First-principles data

At the r2SCAN level, hexagonal Mo6 N14 Ti9 (No. 193) shows a formation energy per atom of -1.32 eV per atom.
At the r²SCAN+rVV10 level, tetragonal Ge1 S4 Th1 (No. 88) shows a bulk modulus B of 89 GPa.
At the G0W0 from r²SCAN level, tetragonal Li2 S8 Sn2 Zn3 (No. 81) (start: r²SCAN) shows a minimum direct G0W0 band gap (r2SCAN starting point) of 3.26 eV and a lowest direct bandgap relative to the fundamental bandgap (one-shot GW from r2SCAN) of 0.00 eV.
At the r2SCAN level, monoclinic Ge1 In2 N4 Zn1 (No. 7) shows a calculated min. direct gap of 0.81 eV.
According to G0W0 with spin-orbit coupling, cubic Se7 Te1 Zn8 (No. 216) has a calculated E_gap of 2.24 eV.
At the r2SCAN level, tetragonal Fe2 Hg1 Ru1 (No. 132) shows a largest atom-resolved magnetic moment of 2.90 μB, a saturation magnetic polarisation Js of 1.33 T, a Fermi-level spin polarization magnitude of 20 % and an energy change from FM to the most stable non-FM ordering of 57 meV per magnetic atom.
According to r2SCAN, the (1 0 1) surface plane of tetragonal Cl1 P1 S2 Zn4 (No. 121) (remark: may be polar) has a surface formation energy of 0.64 J m-2.
At the r2SCAN level, monoclinic K1 Mg2 O24 Si8 V4 (No. 3) (remark: the magnetic order is undecided) shows a largest atom-resolved magnetic moment of 1.76 μB, a saturation magnetic polarisation Js of 0.00 T, a Fermi-level spin polarization magnitude of 8 % and an energy change from FM to the most stable non-FM ordering of 0.0 meV per magnetic atom.
At the r2SCAN level, rhombohedral Co4 Cu1 Ti3 (No. 166) shows a net transport spin polarization along the majority-spin direction of 0.00 %, a minimum plasma frequency over all directions of 3.04 eV, a maximum plasma frequency over all directions of 3.17 eV, a resistivity–MFP product of 18.1 10⁻¹⁶ Ω m², a best-axis ρλ product of 17.9 10⁻¹⁶ Ω m² and a resistivity–mean free path product along the least favorable axis of 18.5 10⁻¹⁶ Ω m².
According to r²SCAN+D4, monoclinic Cd1 H6 N2 O6 P2 (No. 4) has a formation energy per atom of -1.38 eV per atom.
According to r2SCAN, the (1 1 1) surface plane of orthorhombic B3 Os1 Ru2 Zr3 (No. 38) has a surface formation energy of 3.05 J m-2.
According to r2SCAN, Zn3WN4 (Pbca) has a bulk modulus B of 159 GPa.
At the r2SCAN level, monoclinic Ba2 Bi2 O5 (No. 14) shows a bulk modulus B of 48 GPa.
According to r2SCAN, hexagonal Au1 Ba1 Cu1 (No. 194) has a bulk modulus B of 50 GPa.
According to r²SCAN+rVV10, Rb4Y3BiO8 (P63/mmc) has a ρ_calc of 5.72 g/cm^3, a signed distance to the hull of all other phases (positive above) of 22 meV atom⁻¹ and an atomisation energy per atom of 5.23 eV per atom.
At the r2SCAN level, the V_O[0] defect in trigonal O12 Pa3 Tl1 Y2 (No. 164) (O-rich) shows an E_f of 1.71 eV.